Q: What does r2SCAN+rVV10 give for rhombohedral UPm₆S₁₂ (space group R3̄, #148)?
A: The V/N is 25.6 Å³ per atom.